Computed values

When CuY2TlSe4 in R3m, rhombohedral (element: Cu, temperature: 600, vacancies: 0) is calculated with PET-MAD, by classical dynamics, the activation energy of Cu's diffusion in the perfect crystal, in dynamics under a universal potential is 0.34 eV.

We ran PET-MAD, by classical dynamics on CuBi2TlSe4 in R3m, rhombohedral (element: Cu, temperature: 600, vacancies: 0) and found that its activation energy of Cu's diffusion in the perfect crystal, in dynamics under a universal potential is 0.32 eV.

When Ta2CuPS2 in P63mc, hexagonal (element: Cu, temperature: 600, vacancies: 0) is calculated with PET-MAD, by classical dynamics, the activation energy of Cu's diffusion in the perfect crystal, in dynamics under a universal potential is 0.33 eV.

We ran PET-MAD, by classical dynamics on Cu3ZnScS4 in R3m (element: Cu, temperature: 600, vacancies: 0) and found that its activation energy of Cu's diffusion in the perfect crystal, in dynamics under a universal potential is 0.27 eV.